According to scalar-relativistic r2SCAN, the Lu–Lu pair (neutral atoms, isolated) (minimum-energy electronic state among those found) has a relative energy E_rel of the second-lowest vs. the lowest electronic configuration found at 1.3 Å of 0.47 eV, a relative energy E_rel of the second-lowest vs. the lowest electronic configuration found at 1.4 Å of 0.62 eV, a relative energy E_rel of the second-lowest vs. the lowest electronic configuration found at 1.5 Å of 0.61 eV, a relative energy E_rel of the second-lowest vs. the lowest electronic configuration found at 1.6 Å of 0.41 eV, a relative energy E_rel of the second-lowest vs. the lowest electronic configuration found at 2.2 Å of 0.03 eV and a relative energy E_rel of the second-lowest vs. the lowest electronic configuration found at 2.4 Å of 0.05 eV.
At the scalar-relativistic r2SCAN level, a pair of neutral Re and Ir atoms in vacuum (minimum-energy electronic state among those found) shows a relative energy E_rel of the second-lowest vs. the lowest electronic configuration found at 1 Å of 0.13 eV, a relative energy E_rel of the second-lowest vs. the lowest electronic configuration found at 1.1 Å of 0.24 eV, a relative energy E_rel of the second-lowest vs. the lowest electronic configuration found at 1.2 Å of 0.44 eV, a relative energy E_rel of the second-lowest vs. the lowest electronic configuration found at 1.3 Å of 0.01 eV, a relative energy E_rel of the second-lowest vs. the lowest electronic configuration found at 1.4 Å of 0.07 eV and a relative energy E_rel of the second-lowest vs. the lowest electronic configuration found at 1.5 Å of 0.05 eV.